With r²SCAN+U, we obtain for the (001) surface of Ruddlesden-Popper Ca$_2$MnO$_4$ (I4$_1$/acd, No. 142) (top layer O, then Ca, from the bulk band edges) a CBM depth below vacuum of 2.8 eV.
With r2SCAN, we obtain for Bi$_4$F$_{15}$ (R$\bar{3}$c, No. 167) a Bi–F nearest-neighbor distance of 2.01 Å.
With r2SCAN, we obtain for the (110) surface of ordered In$_{1.5}$Ga$_{0.5}$O$_3$ (Ia$\bar{3}$, No. 206) (top layer InO$_2$, then O, from the bulk band edges) an IP of 6.7 eV.
Calculations on the (100) surface of Ca$_5$Pt$_3$ (I4/mcm, No. 140) (top layer Ca, then Pt) with r2SCAN yield a Ca surface-atom displacement along the outward normal, referenced to the slab center of -0.03 Å.
With r2SCAN, we obtain for the (0001) surface of Ti$_3$TaAl$_2$ (P$\bar{3}$m1, No. 164) (top layer Al, then Ti) a vacuum work function of 3.9 eV.
With r2SCAN, we obtain for the (110) surface of AuCu3-type YbSn$_3$ (top layer a half layer of Sn, then YbSn) a vacuum work function of 3.9 eV.
Calculations on P on C's site next to Sc on Si's site in 4H-SiC (P63mc) with r2SCAN yield an E$_{rel}$ (lowest found at r = 3.15 Å, q = 0, zero at the nearest pair) of -0.27 eV, an E$_{rel}$ (lowest found at r = 3.61 Å, q = 0, zero at the nearest pair) of 0.13 eV and an E$_{rel}$ (lowest found at r = 4.4 Å, q = 0, zero at the nearest pair) of 0.31 eV.
Calculations on a neutral vacancy on the strontium sublattice in Sr$_2$SnO$_4$ (Cmce, No. 64) (at the Sr-rich extreme) with r2SCAN yield a formation energy of 9.3 eV.
Calculations on an oxygen interstitial in Bi$_4$V$_2$O$_{11}$ (P$\bar{1}$, No. 2) with r²SCAN with HSE06 band edges (remark: further charges may be stable) yield a zero-phonon line energy E$_{ZPL}$ for capture of an electron by the defect with charge +1 of 2.31 eV, a relaxation energy for electron capture in charge state +1 of 0.61 eV, an avg. phonon energy (e⁻ capture at q = +1) of 75 meV, a classical barrier for nonradiative electron capture in the +1 charge state of 1.17 eV, a PL band maximum ħω_max for radiative capture of a CBM electron in charge state +1 of 1.70 eV and a PL FWHM (300 K, electron capture, initial charge +1) of 0.53 eV.
With r2SCAN, we obtain for the (131) surface of Li$_2$Ca$_3$N$_6$ (Pmma, No. 51) (top layer 2 Ca, then Ca) a vacuum work function of 2.1 eV.
With r²SCAN+rVV10 with HSE06 band edges, we obtain for a vacancy on the silicon sublattice in ScSiTe$_3$ (P$\bar{3}$1m, No. 162) (remark: further charges may be stable) a 0–0 transition energy for hole capture starting from charge state -2 of 0.65 eV, an E$_{rel}$ (h⁺ capture at q = -2) of 0.10 eV, a peak photon energy emitted if hole capture by the -2 charge state is radiative of 0.55 eV and an emission bandwidth at 300 K for hole capture by a center of charge -2 of 0.17 eV.
Calculations on the (100) surface of CuAl (C2/m) (ending in Cu over Al) with r2SCAN yield a scalar surface stress ½ Tr f (positive if tensile) of 4.0 N/m.